Computed values

| crystal | space group | theory | calculated VBM–CBM gap [eV] |
|---|---|---|---|
| Ni<sub>2</sub>Al<sub>2</sub>Si | #164 | HSE06 | 0.00 |